DFT results

r²SCAN gives Sr<sub>2</sub>MgIn<sub>3</sub> in Cm an electric field gradient V<sub>zz</sub> at Mg of 0.91 ×10²¹ V/m², an EFG asymmetry parameter η at the Mg site of 0.18, a modulus of the magnesium nuclear quadrupole coupling e²Qq/h of 4.36 MHz and a position of the highest-frequency peak in the magnesium NQR spectrum of 1.30 MHz.
r²SCAN gives SrAg2As2 in I4/mmm an electric field gradient V<sub>zz</sub> at As of 21.5 ×10²¹ V/m², an EFG asymmetry parameter η at the As site of 0.00, a modulus of the arsenic nuclear quadrupole coupling e²Qq/h of 162 MHz and a position of the highest-frequency peak in the arsenic NQR spectrum of 80.9 MHz.
r²SCAN gives Ca5MgZn6 in Immm an electric field gradient V<sub>zz</sub> at Mg of 0.24 ×10²¹ V/m², an EFG asymmetry parameter η at the Mg site of 0.12, a modulus of the magnesium nuclear quadrupole coupling e²Qq/h of 1.15 MHz and a position of the highest-frequency peak in the magnesium NQR spectrum of 0.343 MHz.
r²SCAN predicts that VCo<sub>5</sub> in Cmmm has an electric field gradient V<sub>zz</sub> at V of -0.50 ×10²¹ V/m², an EFG asymmetry parameter η at the V site of 0.31, a modulus of the vanadium nuclear quadrupole coupling e²Qq/h of 0.629 MHz and a position of the highest-frequency peak in the vanadium NQR spectrum of 0.133 MHz.
r²SCAN gives Ba<sub>2</sub>PdAu<sub>3</sub>Zn<sub>4</sub> in P-4m2 an electric field gradient V<sub>zz</sub> at Ba of -1.88 ×10²¹ V/m², an EFG asymmetry parameter η at the Ba site of 0.27, a modulus of the barium nuclear quadrupole coupling e²Qq/h of 10.7 MHz, a position of the highest-frequency peak in the barium NQR spectrum of 5.42 MHz, an electric field gradient V<sub>zz</sub> at Pd of 7.38 ×10²¹ V/m² and an EFG asymmetry parameter η at the Pd site of 0.00.
r²SCAN gives Pd2Cu5Ag in I4/mmm an electric field gradient V<sub>zz</sub> at Pd of -1.12 ×10²¹ V/m², an EFG asymmetry parameter η at the Pd site of 0.31, a modulus of the palladium nuclear quadrupole coupling e²Qq/h of 17.8 MHz, a position of the highest-frequency peak in the palladium NQR spectrum of 5.26 MHz, an electric field gradient V<sub>zz</sub> at Ag of 5.13 ×10²¹ V/m² and an EFG asymmetry parameter η at the Ag site of 0.00.
r²SCAN gives Sc3Ni4B4C3 in I4/mmm an electric field gradient V<sub>zz</sub> at Ni of 3.86 ×10²¹ V/m², an EFG asymmetry parameter η at the Ni site of 0.04, a modulus of the nickel nuclear quadrupole coupling e²Qq/h of 15.1 MHz and a position of the highest-frequency peak in the nickel NQR spectrum of 7.55 MHz.
r²SCAN+rVV10 gives C<sub>8</sub>H<sub>8</sub>Br<sub>2</sub>F<sub>2</sub> in P2<sub>1</sub>/c an electric field gradient V<sub>zz</sub> at Br of 73.5 ×10²¹ V/m², an EFG asymmetry parameter η at the Br site of 0.02, a modulus of the bromine nuclear quadrupole coupling e²Qq/h of 548 MHz, a position of the highest-frequency peak in the bromine NQR spectrum of 274 MHz, an electric field gradient V<sub>zz</sub> at F of 28.5 ×10²¹ V/m² and an EFG asymmetry parameter η at the F site of 0.09.
r²SCAN gives CuCoS<sub>4</sub> in P2/m an electric field gradient V<sub>zz</sub> at Cu of -0.78 ×10²¹ V/m², an EFG asymmetry parameter η at the Cu site of 0.25, a modulus of the copper nuclear quadrupole coupling e²Qq/h of 4.13 MHz, a position of the highest-frequency peak in the copper NQR spectrum of 2.09 MHz, an electric field gradient V<sub>zz</sub> at Co of 1.08 ×10²¹ V/m² and an EFG asymmetry parameter η at the Co site of 0.54.
r²SCAN+rVV10 predicts that C<sub>12</sub>H<sub>32</sub>Br<sub>2</sub>NiO<sub>4</sub>S<sub>6</sub> in P-1 has an electric field gradient V<sub>zz</sub> at Ni of -1.78 ×10²¹ V/m², an EFG asymmetry parameter η at the Ni site of 0.79, a modulus of the nickel nuclear quadrupole coupling e²Qq/h of 6.97 MHz, a position of the highest-frequency peak in the nickel NQR spectrum of 3.83 MHz, an electric field gradient V<sub>zz</sub> at Br of -4.62 ×10²¹ V/m² and an EFG asymmetry parameter η at the Br site of 0.65.
r²SCAN gives CoGaAsO in P4/nmm an electric field gradient V<sub>zz</sub> at O of 2.23 ×10²¹ V/m², an EFG asymmetry parameter η at the O site of 0.00, a modulus of the oxygen nuclear quadrupole coupling e²Qq/h of 1.38 MHz and a position of the highest-frequency peak in the oxygen NQR spectrum of 0.413 MHz.
r²SCAN gives AcCuGa6 in P4/mmm an electric field gradient V<sub>zz</sub> at Ac of 1.50 ×10²¹ V/m², an EFG asymmetry parameter η at the Ac site of 0.00, an electric field gradient V<sub>zz</sub> at Cu of 0.26 ×10²¹ V/m², an EFG asymmetry parameter η at the Cu site of 0.00, a modulus of the copper nuclear quadrupole coupling e²Qq/h of 1.37 MHz and a position of the highest-frequency peak in the copper NQR spectrum of 0.687 MHz.